At the rev-vdW-DF2 level, the conversion of adsorbed HCOOH to adsorbed HCOO plus adsorbed hydrogen on Ru(0001) covered beforehand by 1.3 hfac per nm² (1.59 nm² cell, hfac: hexafluoroacetylacetonate) (remark: this method missed its lab check on clean surfaces' barriers; the clean surface's cell may differ in width) shows an energy of the transition state less that on the clean surface, both relative to the gas of -0.07 eV.

According to optB88-vdW//rev-vdW-DF2, bond cleavage in N2O* to yield N2* and O* on Ir(111) with an acetylacetonate adlayer of 3.1 ligands nm⁻² (1.61 nm² cell, acac: acetylacetonate) (remark: the same calculation in rev-vdW-DF2 missed its lab check on clean surfaces' barriers; the layer has a lower arrangement that the search missed; the search may have missed a lower arrangement of the layer; the clean surface's cell may differ in width) has an energy of the transition state less that on the clean surface, both relative to the gas of -0.23 eV.

According to r2SCAN+rVV10//rev-vdW-DF2, the reaction HCOOH* + Cl* → HCOO* + HCl* on Mo(321) precovered with 7.2 Cl per nm² (1.11 nm² cell) (remark: the same calculation in rev-vdW-DF2 missed its lab check on clean surfaces' barriers; the barrier may be too high, as the path starts above the reactants' lowest state; the layer rearranges into a higher form than its reference, and a lower one may exist; it binds differently on the clean surface) has an energy of the transition state less that on the clean surface, both relative to the gas of 1.82 eV.

At the r2SCAN+rVV10//rev-vdW-DF2 level, the conversion of adsorbed NH3 to adsorbed NH2 plus adsorbed hydrogen on Rh(111) covered beforehand by 1.3 hfac per nm² (1.57 nm² cell, hfac: hexafluoroacetylacetonate) (remark: the same calculation in rev-vdW-DF2 missed its lab check on clean surfaces' barriers; the slab's lower magnetic state isn't used; the clean surface's cell may differ in width) shows an energy of the transition state less that on the clean surface, both relative to the gas of -0.14 eV.